DFT results

1. Al4P3Bi in Amm2, no. 38: DFT-r2SCAN ΔH_f -0.46 eV atom⁻¹
2. Ir2PdNiSi4 in Pm, no. 6: DFT-PBE average distance from the Ir site to its 10 nearest neighbors 2.622 angstrom
3. M'-type YTaO4, at 5 GPa: DFT-PBE hole eff. mass (directional harmonic avg.) 1.899 m_e
4. Lu2YAlO6 in I4/m, no. 87: DFT-PBE conduction-band effective mass 0.37 m_e